cubic Y₂O₃ (space group Ia3̄), Si-N pair (SiY–NO), charge +3, C1 symmetry, atom: the defect's N, with 1 O, 1 Si and 1 Y as neighbours by r2SCAN → on-site force constant (stiffest axis, with all other atoms held) 28.8 eV/Å², on-site force constant (middle axis, with all other atoms held) 21.9 eV/Å², on-site force constant (softest axis, with all other atoms held) 5.24 eV/Å²